slab model of the monoclinic HfO2 (001) surface (P21/c, free-standing, 7 cation layers), bare | r2SCAN+rVV10 (remark: not checked against measurements; the k-mesh can miss a band edge) | ionization energy averaged over both surfaces 7.39 eV | electron affinity referenced to the mean vacuum level of the two surfaces 3.21 eV | computed energy gap (counting any surface states) 4.18 eV
slab model of the monoclinic Hf0.5Zr0.5O2 (-111) surface (P21/c, free-standing, 5 cation layers), Hf and Zr in alternate planes, at +3% biaxial strain, bare | one-shot HSE06 on r2SCAN+rVV10 orbitals and geometries (remark: not checked against measurements; the k-mesh can miss a band edge) | ionization energy averaged over both surfaces 7.46 eV | electron affinity referenced to the mean vacuum level of the two surfaces 2.21 eV | computed energy gap (counting any surface states) 5.25 eV
unsupported 4-cation-layer ZrO2 (100) slab cleaved from the cubic Fm-3m phase, bare | HSE06 on r2SCAN+rVV10 geometries (remark: not checked against measurements; the film left that phase as it relaxed, and what it became depends on the search; the k-mesh can miss a band edge) | ionization energy averaged over both surfaces 8.34 eV | electron affinity referenced to the mean vacuum level of the two surfaces 3.29 eV | computed energy gap (counting any surface states) 5.05 eV